Compound & Space group & Theory & Volume [Å³ per atom] \\
\hline
AtO6Si3 & C2/m & r²SCAN+rVV10 & 16.6 \\
Gd2O6W & P2_12_12_1 & DFT (r2SCAN) & 13.4 \\
Ag2As3O12YZn2 & I4_1/acd & DFT (r2SCAN) & 12.0 \\
O8S6Si4W3 & C2/m & r²SCAN+rVV10 & 15.9 \\
As2Ga2GeSe2Si2 & P2_1 & r²SCANh & 23.0 \\
Hf2N3O2Ta & Cmcm & DFT (r2SCAN) & 13.5 \\
O26Sn4Ti9 & P4_2/mnm & B3LYP & 11.1 \\
AlFS & I-4m2 & DFT (r2SCAN) & 16.3 \\
AgIn2AlO5 & P-6m2 & DFT (r2SCAN) & 12.6 \\
GeHf & Cmcm & DFT (r2SCAN) & 18.1 \\
Bi2LaNi2Sc & P-4m2 & DFT (r2SCAN) & 22.8 \\
MgAuSb & F-43m & r²SCAN+rVV10 & 22.4 \\